At the DFT (PBE) level, Na2ZnSe2 (P21/c) shows a D_calc of 3.599 g cm⁻³, an average nearest-neighbor distance ⟨d_NN⟩ of 2.643 angstrom, an a of 9.256 angstrom, a b-axis lattice constant of 7.418 angstrom, a c-axis length of 7.247 angstrom and an interaxial angle β in the conventional cell of 92.89 deg.
At the hybrid DFT (HSE06) level, sodium nitrate (R32) (shear strain of +4.5% between the [1-100] and [0001] directions) shows a computed lowest direct band-gap energy E_dir of 5.368 eV.
According to DFT (PBE), HfZr2CN2 (P3m1) (-1% biaxial strain in the (11-20) plane) has an a of 3.248 angstrom, a c-axis length of 7.904 angstrom, a D_calc of 9.144 g cm⁻³, an average nearest-neighbor distance ⟨d_NN⟩ of 2.272 angstrom, a distance from hafnium to the closest atom in its first coordination shell of 2.263 angstrom and a maximum distance from Hf to its first-shell neighbors of 2.319 angstrom.
According to DFT (PBEsol), 3R-CuRhO2 (shear strain of +2.25% between the [0001] and [1-100] directions) (remark: doubtful) has a static dielectric constant κ of 13.4.
According to DFT-LDA, Al4AsP3 (P-43m) has a single-crystal elastic constant C44 of 59.41 GPa, a Poisson's ratio (Voigt–Reuss–Hill average) of 0.276, an empirically estimated Vickers hardness of 6.893 GPa, an aggregate compressional wave velocity V_P of 7.289 km s⁻¹, an isotropic aggregate V_S of 4.057 km s⁻¹ and a Debye temperature Θ_D from the average sound velocity of 490.3 K.
According to GW (G0W0@PBE), cubic barium chloride (Fm-3m) (uniaxial strain ∥ [001]: +1.5%) has a computed energy gap of 7.76 eV.
At the DFT (PBE) level, AuGeN (P6_3mc) shows an average volume per atom of 16.2 Å3/atom.
At the DFT (PBEsol) level, SnGe2SiO8 (Imm2) shows a bulk modulus K of 228 GPa.
At the r2SCAN+SOC level, PbZnSSe (R3m) shows an average volume per atom of 28.3 Å3/atom.
At the DFT (PBE) level, Sb4Se3Te3 (C2/m) (remark: doubtful: it includes the strain energy of another functional's geometry) shows a formation energy per atom of -0.17 eV atom⁻¹.
At the SevenNet-l3i5 (machine-learned potential) level, SrPtZn (Ima2) (+1.6% biaxial strain in the (001) plane) shows an average volume per atom of 23.0 Å3/atom.
At the DFT (PBE) level, ScPb2NbO6 (Pmm2) (remark: doubtful) shows a m_e* of 0.94 m0.